DFT results

According to r2SCAN on HSE06 geometries, Ge on Si's site next to N on Si's site in diamond cubic Si in Fd-3m (charge 0, spin 1/2, about C3v symmetry, nucleus: Si with 3 Si at 2.34 to 2.35 Å and 1 Ge at 2.37 Å, 2.37 Å from the atom with the most spin, mean of 3 alike) (remark: sensitive to the k-mesh; the isotropic part lacks core polarization) has an isotropic hyperfine constant a(²⁹Si) of 3.61 MHz and an axial spin-dipolar term b of the ²⁹Si A-tensor (A∥ = a_iso + 2b) of -2.54 MHz.